compound & space group & case & method & remark & result \\
\hline
In4NP2As & P1, triclinic & lead dopant on an indium site (Pb_In) (site 3 of 4), substituted fraction x = 1/16 & r2SCAN+rVV10 & doubtful: the moment doesn't fit the electron count, so bands are partly filled on this k-mesh & net magnetic moment of the simulation cell (spin only) 0.778 μB; maximum local spin moment 0.168 μB \\
Rb2K4SbBi & P-6m2, hexagonal & barium dopant on a rubidium site (Ba_Rb) (next to 3 Bi and 6 K), substituted fraction x = 1/6 & mBEEF & doubtful: the moment doesn't fit the electron count, so bands are partly filled on this k-mesh & net magnetic moment of the simulation cell (spin only) 0.750 μB; maximum local spin moment 0.046 μB \\
Cu2AgPSe4 & I-42m, tetragonal & cobalt dopant on a copper site (Co_Cu), substituted fraction x = 1/8 & mTASK & - & net magnetic moment of the simulation cell (spin only) 2.074 μB; maximum local spin moment 2.222 μB \\
Ta2SrBa3O9 & P-3m1, trigonal & cesium dopant on a barium site (Cs_Ba) (12-fold site), 16.7% Cs substitution & r²SCAN & - & net magnetic moment of the simulation cell (spin only) 1 μB; maximum local spin moment 0.102 μB \\
Al6C3N2 & R-3m, rhombohedral & phosphorus dopant on a carbon site (P_C) (4-fold site), substituted fraction x = 1/12 & r²SCAN & doubtful & net magnetic moment of the simulation cell (spin only) 0.125 μB; maximum local spin moment 0.002 μB \\
scheelite SrWO4 & I41/a & Mn substituting for W, 1 in 8 & HLE16 & - & net magnetic moment of the simulation cell (spin only) 1.003 μB; maximum local spin moment 1.208 μB \\
YSO & Cmce, orthorhombic & neutral interstitial copper (Cu_i), 36 atoms per supercell & GGA-PBEsol & doubtful: it relaxed to a cell whose proportions differ from the given one's by over 8% & net magnetic moment of the simulation cell (spin only) 0.333 μB; maximum local spin moment 0.083 μB \\
Ca4NiO6 & R-3c & Sc substituting for Ca (8-fold site), 12.5% Sc & GGA-PBEsol & - & net magnetic moment of the simulation cell (spin only) 1 μB; maximum local spin moment 0.684 μB \\
SrRu2O6 & P-31m & Fe substituting for Ru, 1 in 6 & r²SCAN & - & net magnetic moment of the simulation cell (spin only) 0.000 μB; maximum local spin moment 2.263 μB \\
TaLa2KO6 & C2/m, monoclinic & fluorine dopant on an oxygen site (F_O) (site 1 of 4), substituted fraction x = 1/24 & GGA-PBEsol & - & net magnetic moment of the simulation cell (spin only) 1 μB; maximum local spin moment 0.046 μB \\
D019 SnFe3 & P6_3/mmc, hexagonal & magnesium dopant on a tin site (Mg_Sn), substituted fraction x = 1/6 & GGA-PBEsol & doubtful & net magnetic moment of the simulation cell (spin only) 39.24 μB \\
cubic InN & - & tungsten dopant on an indium site (W_In), substituted fraction x = 1/27 & r2SCAN+rVV10 & doubtful & net magnetic moment of the simulation cell (spin only) 0.439 μB; maximum local spin moment 0.102 μB \\